Computed values

non-crystalline In–Ga–Zn oxide with [In]:[Ga]:[Zn] = 5:1:6, O atom (bonded to 3 In; 3.08 Å from the defect) at an O vacancy (charge 0; the missing O was bonded to 2 In and 2 Zn; nearest metals In at 1.7 Å, Zn at 1.7 Å, In at 2.4 Å, Zn at 2.7 Å and Zn at 3.1 Å)
functional: LAK on r2SCAN geometries
remark: such values missed their lab check; a learned potential made the glass
quadrupole coupling C_Q of ¹⁷O: 4.12 MHz

non-crystalline In–Ga–Zn oxide with [In]:[Ga]:[Zn] = 5:1:3, O atom (bonded to 2 In and 1 Zn at 1.89 to 2.12 Å), defect-free, melt-quenched sample 5
functional: HSE06 on r2SCAN geometries
remark: such values missed their lab check; a learned potential made the glass
quadrupole coupling C_Q of ¹⁷O: 4.53 MHz

amorphous-phase In₂O₃, O atom (bonded to 4 In; 2.82 Å from the defect) at interstitial H (charge -1; as a hydroxyl; nearest metals In at 2.5 Å, In at 2.6 Å, In at 2.6 Å, In at 2.7 Å and In at 3.0 Å)
functional: HSE06 on r2SCAN geometries
remark: such values missed their lab check; a learned potential made the glass; it may ionize in a larger cell; metals trap two of the electrons, and in HSE06 such forms are almost never as stable as charge +1; includes a lasting rearrangement of the glass
quadrupole coupling C_Q of ¹⁷O: 3.05 MHz

non-crystalline In–Ga–Zn oxide with [In]:[Ga]:[Zn] = 3:2:1, O atom (bonded to 3 In and 1 Ga at 1.97 to 2.22 Å), defect-free, melt-quenched sample 4
functional: r²SCAN
remark: such values missed their lab check; a learned potential made the glass
quadrupole coupling C_Q of ¹⁷O: 2.41 MHz
field-gradient asymmetry η: 0.32